| Crystal | Space group | Theory | Remark | Maximum zone-center phonon frequency (no LO-TO splitting) [cm^-1] |
|---|---|---|---|---|
| Ga5ScN6 | Cm, No. 8 | PET-MAD-S 1.6 (machine-learned potential) | without LO-TO splitting | 736 |